Simulation summary

1. hydrogenated amorphous silicon carbide (a-SiC:H, 42 at.% H, Si₄₀C₄₄H₆₀ cell), one CO molecule, deepest energy well in a single cell, centered 2.3 Å from the closest atom of the undisturbed matrix, with a closest contact of 2.46 Å between C and H: rev-vdW-DF2 on r²SCAN+rVV10 geometries (remark: not checked against measurements; the glass is a bond-switching model; for the intact gas, which may also react with the glass) energy of solution from the gas phase (negative if energetically favourable) -0.03 eV
2. NiAl (No. 221), nitrogen trapped by the nickel vacancy, N adjacent to 1 Ni and 4 Al, including the cost of creating the Ni vacancy, relative to gas-phase N₂ and pure nickel: PBEsol on rescaled r²SCAN geometries (remark: not checked against measurements) dissolution energy neglecting zero-point vibrations 1.49 eV, energy of solution corrected for zero-point vibrations using r2SCAN frequencies 1.51 eV
3. Sn atom dissolved interstitially in amorphous Ti₄₂Si₈N₅₀, relaxed from the largest voids, site-averaged: PBEsol on r²SCAN geometries (remark: not checked against measurements; a learned potential made the glass; the glass settled further at some sites) formation energy in the Sn-rich limit (bulk Sn reference) 0.35 eV
4. amorphous SiN:H containing 20 at.% hydrogen (modeled as Si₄₄N₆₂H₂₆), one N2 molecule, deepest energy well in a single cell, centered 2.13 Å from the closest atom of the undisturbed matrix, with a closest contact of 2.11 Å between N and H: r²SCAN on r²SCAN+rVV10 geometries (remark: not checked against measurements; the glass is a bond-switching model; for the intact gas, which may also react with the glass) energy of solution from the gas phase (negative if energetically favourable) 0.72 eV
5. W (No. 229), substitutional silver impurity (AgW): r²SCAN (remark: not checked against measurements) Ag defect formation energy (reference: elemental bulk Ag) 2.60 eV
6. Ni (No. 225), helium at an interstitial site (Heᵢ), ferromagnetic, most stable site, He next to 4 Ni, He taken from He gas: PBEsol on rescaled RPBE geometries (remark: not checked against measurements) dissolution energy neglecting zero-point vibrations 4.60 eV, energy of solution E_sol corrected for zero-point vibrations using RPBE frequencies 4.67 eV
7. CoSi2 (Fm-3m), interstitial Ru: PBEsol on r²SCAN geometries (remark: not checked against measurements) Ru defect formation energy (reference: elemental bulk Ru) -0.55 eV
8. Ti₅Si₃ (No. 193), zinc at an interstitial site (Znᵢ): RPBE on r²SCAN geometries (remark: not checked against measurements) Zn defect formation energy (reference: elemental bulk Zn) 1.29 eV
9. TiN (No. 225), molybdenum at an interstitial site (Moᵢ): PBEsol on r²SCAN geometries (remark: not checked against measurements) Mo defect formation energy (reference: elemental bulk Mo) 10.60 eV
10. densified amorphous SiO2, one NH3 molecule, at one cell's lowest site, centred 2.89 Å from the nearest atom of the undisturbed glass, closest contact H to O 2.24 Å: PBE0-D3(BJ) on r²SCAN+rVV10 geometries (remark: not checked against measurements; the glass is a bond-switching model) energy of solution from the gas phase (negative if energetically favourable) -0.55 eV
11. amorphous silicon oxycarbide with 9% C and no H (modelled as Si42C10O64), one Ar atom, at one cell's lowest site, centred 3.41 Å from the nearest atom of the undisturbed glass, closest contact Ar to O 3.42 Å: r²SCAN+rVV10 (remark: not checked against measurements; the glass is a bond-switching model) energy of solution from the gas phase (negative if energetically favourable) -0.25 eV, ZPE correction to E_sol 0.01 eV
12. RuAl (Pm-3m), C trapped at a vacancy of Al, C next to 4 Ru and 1 Al, including the vacancy's formation, C taken from CH4 with release of H2, removed Al referred to the pure element: r²SCAN (remark: not checked against measurements) dissolution energy neglecting zero-point vibrations 5.31 eV, E_sol (with ZPE) 4.74 eV
13. RhAl (Pm-3m), interstitial C, most stable site, C next to 2 Al and 4 Rh, C taken from CH4 with release of H2: RPBE on rescaled r²SCAN geometries (remark: not checked against measurements) dissolution energy neglecting zero-point vibrations 5.47 eV, energy of solution corrected for zero-point vibrations using r2SCAN frequencies 4.95 eV
14. WSi₂ (No. 139), sodium substitutional on tungsten (NaW), chemical potentials bounded by the elemental phases or spontaneous vacancy formation, competing compounds not considered: PBEsol on r²SCAN geometries (remark: not checked against measurements; may not be converged with the cell's size) solution energy of Na under W-rich conditions, relative to bulk Na 4.21 eV, solution energy of Na under Si-rich conditions, relative to bulk Na 2.87 eV
15. an extra Al atom in amorphous SiOCN with 11% H, charge 0, mean over cells' lowest sites: HSE06 on r²SCAN geometries (remark: not checked against measurements; the glass is a bond-switching model) incorporation energy relative to an isolated Al atom -2.35 eV
16. Ru (No. 194), bromine at an interstitial site (Brᵢ), preferred site, Br with 4 Ru nearest neighbors, HBr as Br source and H₂ as by-product: r²SCAN+rVV10 on rescaled r²SCAN geometries (remark: not checked against measurements; the small cell strains the interstitial, raising its energy) dissolution energy neglecting zero-point vibrations 10.02 eV, energy of solution corrected for zero-point vibrations using r2SCAN frequencies 10.05 eV